{"formula": "amorphous Mo68Ta26Si6", "xc": "DFT (r2SCAN)", "remark": "a learned potential made the glass; some cells are partly ordered; this method failed its lab check", "κ_tot(300 K) [W/(m·K)]": 6.66, "electronic contribution to the thermal conductivity at 300 K [W/(m·K)]": 6.05, "lattice component of the thermal conductivity at 300 K [W/(m·K)]": 0.62}